Computed values

Task: estimate the r2SCAN meta-GGA result for La on Zr's site next to interstitial H in monoclinic ZrO2 (P21/c) (charge 0) (remark: such values missed their lab check).
Answer: initial-state O 1s binding-energy shift from the perfect crystal (one atom 1.0 Å from the defect's centre) 1.06 eV, initial-state O 1s binding-energy shift from the perfect crystal (one atom 2.0 Å from the defect's centre) -0.38 eV, initial-state O 1s binding-energy shift from the perfect crystal (one atom 2.4 Å from the defect's centre) -0.19 eV, initial-state O 1s binding-energy shift from the perfect crystal (one atom 2.5 Å from the defect's centre) -0.10 eV, initial-state O 1s binding-energy shift from the perfect crystal (one atom 2.8 Å from the defect's centre) 0.03 eV and initial-state O 1s binding-energy shift from the perfect crystal (one atom 3.1 Å from the defect's centre) 0.12 eV

Q: What does r2SCAN meta-GGA give for the Hf–Al complex (HfY–AlY) in bixbyite Y2O3 (charge -1, on the Y site with 6 O at 2.25 to 2.33 Å and the Y site with 6 O at 2.28 Å) (remark: such values missed their lab check)?
A: The initial-state O 1s binding-energy shift from the perfect crystal (one atom 1.9 Å from the defect's centre) is -0.58 eV, the initial-state O 1s binding-energy shift from the perfect crystal (one atom 2.0 Å from the defect's centre) is -0.31 eV, the initial-state O 1s binding-energy shift from the perfect crystal (one atom 2.3 Å from the defect's centre) is 0.18 eV, the initial-state O 1s binding-energy shift from the perfect crystal (one atom 2.9 Å from the defect's centre) is -0.65 eV, the initial-state O 1s binding-energy shift from the perfect crystal (one atom 3.2 Å from the defect's centre) is -0.01 eV and the initial-state O 1s binding-energy shift from the perfect crystal (one atom 3.3 Å from the defect's centre, the lower in value of 2 sorts there) is -0.97 eV.

Q: What does r2SCAN meta-GGA give for the N–Zr complex (N_{i}–Zr_{Hf}) in m-HfO2 (charge +3) (remark: such values missed their lab check)?
A: The initial-state O 1s binding-energy shift from the perfect crystal (one atom 2.0 Å from the defect's centre) is 0.89 eV, the initial-state O 1s binding-energy shift from the perfect crystal (one atom 2.1 Å from the defect's centre, the 3rd highest in value of 3 sorts there) is 0.48 eV, the initial-state O 1s binding-energy shift from the perfect crystal (one atom 2.1 Å from the defect's centre, the 2nd highest in value of 3 sorts there) is 2.40 eV, the initial-state O 1s binding-energy shift from the perfect crystal (one atom 2.1 Å from the defect's centre, the highest in value of 3 sorts there) is 2.84 eV, the initial-state O 1s binding-energy shift from the perfect crystal (one atom 2.2 Å from the defect's centre, the lower in value of 2 sorts there) is 0.75 eV and the initial-state O 1s binding-energy shift from the perfect crystal (one atom 2.2 Å from the defect's centre, the higher in value of 2 sorts there) is 2.58 eV.

Task: estimate the r2SCAN meta-GGA result for the Zr–N complex (ZrSi–NO) in quartz (SiO2) (P3_221, #154) (charge +1) (remark: such values missed their lab check).
Answer: initial-state O 1s binding-energy shift from the perfect crystal (one atom 1.6 Å from the defect's centre) 1.84 eV, initial-state O 1s binding-energy shift from the perfect crystal (one atom 2.1 Å from the defect's centre) 0.45 eV, initial-state O 1s binding-energy shift from the perfect crystal (one atom 2.2 Å from the defect's centre) 0.56 eV, initial-state Si 2p binding-energy shift from the perfect crystal (one atom 2.5 Å from the defect's centre) 0.95 eV, initial-state O 1s binding-energy shift from the perfect crystal (one atom 2.7 Å from the defect's centre) 1.86 eV and initial-state Si 2p binding-energy shift from the perfect crystal (one atom 3.2 Å from the defect's centre) 0.66 eV

Q: What does r2SCAN meta-GGA give for the Y–La complex (YHf–LaHf) in Hf1 O4 Zr1 (Pc, #7) (polar orthorhombic phase, Hf and Zr in alternate (001) planes, charge 0) (remark: such values missed their lab check)?
A: The initial-state O 1s binding-energy shift from the perfect crystal (one atom 1.5 Å from the defect's centre) is 3.03 eV, the initial-state O 1s binding-energy shift from the perfect crystal (one atom 1.8 Å from the defect's centre) is 0.00 eV, the initial-state O 1s binding-energy shift from the perfect crystal (one atom 2.2 Å from the defect's centre) is -0.20 eV, the initial-state O 1s binding-energy shift from the perfect crystal (one atom 2.7 Å from the defect's centre) is 2.84 eV, the initial-state O 1s binding-energy shift from the perfect crystal (one atom 2.8 Å from the defect's centre) is -0.18 eV and the initial-state O 1s binding-energy shift from the perfect crystal (one atom 2.9 Å from the defect's centre, the lower in value of 2 sorts there) is -0.29 eV.

Q: What does r2SCAN meta-GGA give for the O–La complex (O_{i}–La_{Al}) in corundum (Al2O3) (charge 0) (remark: such values missed their lab check)?
A: The initial-state O 1s binding-energy shift from the perfect crystal (one atom 1.2 Å from the defect's centre) is 0.93 eV, the initial-state O 1s binding-energy shift from the perfect crystal (one atom 1.7 Å from the defect's centre) is 1.77 eV, the initial-state O 1s binding-energy shift from the perfect crystal (one atom 1.9 Å from the defect's centre) is -0.59 eV, the initial-state O 1s binding-energy shift from the perfect crystal (one atom 2.2 Å from the defect's centre) is -0.43 eV, the initial-state O 1s binding-energy shift from the perfect crystal (one atom 2.5 Å from the defect's centre) is -0.44 eV and the initial-state O 1s binding-energy shift from the perfect crystal (one atom 2.6 Å from the defect's centre) is 0.09 eV.

Task: estimate the r2SCAN meta-GGA result for Ti-site Mo (MoTi) in rutile (TiO2) (charge +2) (remark: such values missed their lab check).
Answer: initial-state O 1s binding-energy shift from the perfect crystal (mean over 2 atoms 1.8 Å from the defect's centre) 0.74 eV, initial-state O 1s binding-energy shift from the perfect crystal (one atom 1.9 Å from the defect's centre) 0.61 eV, initial-state O 1s binding-energy shift from the perfect crystal (one atom 2.0 Å from the defect's centre, the lower in value of 2 sorts there) 0.14 eV, initial-state O 1s binding-energy shift from the perfect crystal (mean over 2 atoms 2.0 Å from the defect's centre, the higher in value of 2 sorts there) 0.31 eV, initial-state O 1s binding-energy shift from the perfect crystal (mean over 2 atoms 3.4 Å from the defect's centre) -0.08 eV and initial-state O 1s binding-energy shift from the perfect crystal (mean over 2 atoms 3.5 Å from the defect's centre) 0.00 eV